DFT results

Crystal; Case; Method; r(Mo-O) [Å]; Mo-Mo bond length (min) [Å]; Upper end of the Mo–Mo bond-length range [Å]; Mo–O(ads) bond length [Å]; Mo–C(ads) bond length [Å]
half-monolayer (2×1) phase of O in triply coordinated sites on Mo(110); "surface Mo atom (bonded to O and 10 Mo, and to O and C of the adsorbate; 1.1 Å below the adsorbate-free surface's top heavy atom) beside intact adsorbed MeCHO, adsorption density 0.89 nm⁻²"; r2SCAN+rVV10; 2.09; 2.59; 3.20; 2.06; 2.36